DFT results

Q: What does r2SCAN meta-GGA give for one added water molecule (whole or as two hydroxyls) in amorphous Ga-Zn oxide (Ga:Zn = 1:2) (at a site beside a void where it rests at charge 0 as two hydroxyls, with O bonded to Zn at 1.98 Å, Zn at 2.00 Å, Zn at 2.11 Å, and O bonded to Zn at 1.89 Å, Zn at 1.94 Å, Zn at 2.22 Å) (remark: a learned potential made the glass; not checked against measurements, and a related check on crystals missed; one site in one model)?
A: The energy as two hydroxyls less that as the whole molecule is -0.72 eV.